First-principles data

1. Au2ZnGa2 (space group P-3m1): HSE12s N(E) within ~0.2 eV of EF 0.140 states/eV per atom
2. CaVZnF6 (space group P312), +3.6% biaxial strain in the (0001) plane: MACE-MPA-0 (machine-learned potential) lowest ω_opt(Γ) (< 0 if imaginary) 113.2 cm-1
3. rhombohedral Al3BAs4 (space group R3m, #160): r2SCAN mean atomic volume 20.7 Å3/atom
4. cubic MgZrRuRh (space group F-43m, #216): r2SCAN-L mean atomic volume 16.2 Å3/atom